{"compound": "Zr5Pt", "space_group": "Cmmm", "method": "PET-OMat-S (machine-learned potential)", "mean atomic volume [Å3/atom]": 21.4}
{"compound": "cubic magnesium indium nitride (Mg6In2N)", "space_group": "Fm-3m", "system": "(111) face, 10.2 Å thick", "method": "HSE06", "work function [eV]": 3.78}
{"compound": "orthorhombic ordered Hg0.5Zn0.5S", "space_group": "Pmn21", "method": "PBEsol", "remark": "without LO-TO splitting", "highest Γ-point phonon frequency [cm-1]": 319}
{"compound": "tetragonal zirconium selenide (Zr5Se4)", "space_group": "I4/m", "system": "(001) face, 7.2 Å thick", "method": "r2SCAN", "calculated electronic band gap [eV]": 0.00}
{"compound": "GaAl4BN6", "space_group": "P3", "system": "C substituting for N (site 1 of 4), 1 in 18", "method": "r2SCAN", "a-axis lattice constant [Å]": 5.258, "cell parameter along the c axis [Å]": 4.912, "mean separation between the doped site and its nearest neighbour (NN) [Å]": 1.603, "per-atom volume change ΔV/V0 [%]": 1.092}
{"compound": "rhombohedral Al3InP2Sb2", "space_group": "R3m", "method": "PBEsol", "hole conductivity effective mass (directional harmonic mean) [m0]": 0.211, "shear modulus (VRH average) [GPa]": 32.13, "Hill Young's modulus EH [GPa]": 82.26, "elastic modulus C11 [GPa]": 110.7, "elastic modulus C12 [GPa]": 39.99}
{"compound": "orthorhombic AlCuSeTe", "space_group": "I212121", "method": "r2SCAN", "a-axis lattice constant [Å]": 5.831, "cell length b [Å]": 5.834, "cell parameter along the c axis [Å]": 11.50}
{"compound": "tetragonal RbCsBr2F2", "space_group": "I4mm", "method": "HSEsol+SOC", "calculated minimum direct band gap [eV]": 3.632, "hole conductivity effective mass (directional harmonic mean) [m0]": 2.800}
{"compound": "In3Sn5", "space_group": "Pmmm", "method": "r2SCAN", "density of electronic states g(E) within roughly 0.4 eV on either side of the Fermi level [states/eV per atom]": 0.499}
{"compound": "Cu3SbSe4", "space_group": "I-42m", "system": "Pb substituting for Cu (site 2 of 2), 8.33% Pb", "method": "r2SCAN", "density of electronic states g(E) within roughly 0.4 eV on either side of the Fermi level [states/eV per atom]": 0.397}
{"compound": "tetragonal La2Rh3AuGa4 intermetallic", "space_group": "P-4m2", "method": "PBEsol", "density of electronic states g(E) within roughly 0.4 eV on either side of the Fermi level [states/eV per atom]": 0.715}
{"compound": "tetragonal scandium iron phosphide (ScFe4P2)", "space_group": "P42/mnm", "system": "substitutional Cu on the Fe site, 1 out of 16", "method": "r2SCAN+rVV10", "density of electronic states g(E) within roughly 0.4 eV on either side of the Fermi level [states/eV per atom]": 0.534, "spin polarization near EF [%]": -37.67, "total magnetic moment per cell [μB]": 37.08, "maximum atom-resolved spin moment [μB]": 2.681}
{"compound": "tetragonal cadmium tin selenide (Cd2SnSe4)", "space_group": "I-42m", "system": "substitutional Sb on the Se site, 1 out of 20", "method": "MACE-MPA-0 (machine-learned potential)", "substitution energy E_sub [eV]": 1.41}
{"compound": "ZnIrF6", "space_group": "R-3", "system": "Sb substituting for Ir, 1 in 4", "method": "HSE06", "calculated widest gap in the density of states around EF [eV]": 1.677, "calculated E_LUMO − E_HOMO [eV]": 0.047, "total magnetic moment per cell [μB]": 2, "maximum atom-resolved spin moment [μB]": 0.518}
{"compound": "cubic NbV2 intermetallic", "space_group": "Fd-3m", "system": "substitutional Mo on the Nb site, 1 out of 8", "method": "optB88-vdW", "remark": "doubtful: it includes the strain energy of another functional's geometry", "substitution energy E_sub [eV]": 0.04}
{"compound": "orthorhombic AlInAsSb", "space_group": "Pmn21", "method": "PET-MAD-S 1.6 (machine-learned potential)", "mean atomic volume [Å3/atom]": 28.8}